Calculated properties

With PBEsol, we obtain for LiRaCl3 [R-3c, No. 167] an optical permittivity ε_opt of 3.46, a frequency of the softest optical mode at the Brillouin-zone center of 11 cm^-1, a highest Γ-point phonon frequency including LO–TO splitting of 342 cm^-1 and a mean wavenumber of the polar vibrational modes of 71 cm^-1.